r²SCAN run on (210)-oriented Lu2Ge2O7 surface (Pnma) finished: surface energy = 1.1 J/m²
an estimate of Ce³⁺'s light (r2SCAN+U ΔSCF and a learned potential's force constants, scaled to measurement) run on Sc3Gd2Rb5O10 (Cmcm) finished: estimated energy of Ce³⁺'s 5d-4f emission = 1.67 eV